{"formula": "CsKTl2O2", "sg": "P-1", "xc": "PBEsol", "relative permittivity εr (electronic contribution, averaged over directions)": 5.154, "orientationally averaged refractive index in the long-wavelength limit": 2.270}
{"formula": "cubic ordered Na0.25Li0.75F", "sg": "Pm-3m", "xc": "r2SCAN", "relative permittivity εr (electronic contribution, averaged over directions)": 1.930, "orientationally averaged refractive index in the long-wavelength limit": 1.389, "refractive index difference ne − no": 0.000}